Simulation summary

According to LDA, Y2H2ClI3 [P3m1, no. 156] has a calculated energy band gap of 2.9 eV.

At the LDA level, Cs2K3NaH4F2 [C2, no. 5] ((001) in-plane biaxial strain of +0.5%) shows a calculated energy band gap of 2.7 eV.